- BaSrScNbO6 (Cm), +1% biaxial strain in the (001) plane: r2SCAN+D3(BJ)-ATM volume per atom 13.7 Å³ per atom